Simulation summary

BEEF-vdW on rescaled rev-vdW-DF2 geometries predicts that a single Al dopant replacing a host atom 2.1 Å under the Ru(0001) surface (remark: the same calculation in rev-vdW-DF2 missed its lab check on pure metals) has an E_sub (Al replacing Ru, solid Al and Ru as references) of -0.92 eV and an E_seg (vs. equivalent site 4.2 Å deep, negative when this site is preferred) of -0.25 eV. RPBE on rescaled rev-vdW-DF2 geometries gives one Br atom filling a single Si vacancy in the top atomic layer of the Si-terminated (10-12) facet of NbSi2 (optimized geometry has Br off its nominal site) (remark: the same calculation in rev-vdW-DF2 missed its lab check on pure metals) an E_sub (Br from HBr(g) − ½H2(g), Si to Si(s)) of -0.71 eV and an E_seg (vs. equivalent site 4.1 Å deep, negative when this site is preferred) of -4.20 eV. r2SCAN+rVV10 on rescaled rev-vdW-DF2 geometries predicts that substitutional B at the Ta site 4.2 Å below the Si-terminated TaSi2(10-12) surface (optimized geometry has B off its nominal site) (remark: the same calculation in rev-vdW-DF2 missed its lab check on pure metals; metastable, as the impurity lies lower away from the site) has a substitutional impurity formation energy (μ_B set by gaseous BH3 minus 3/2 H2, μ_Ta by bulk solid Ta) of 4.08 eV. BEEF-vdW on rescaled rev-vdW-DF2 geometries gives one ruthenium atom incorporated in MnP-type RhSi at the silicon lattice site 2.6 Å below the (011) surface terminated by silicon (unit cell with b < a < c) (remark: the same calculation in rev-vdW-DF2 missed its lab check on pure metals) an E_sub (Ru replacing Si, solid Ru and Si as references) of 3.51 eV and an E_seg (vs. equivalent site 4.2 Å deep, negative when this site is preferred) of -0.29 eV.